BaC6Te (space group R3c, No. 161)
functional: r2SCAN
rigidity modulus: 12 GPa
elastic modulus: 32 GPa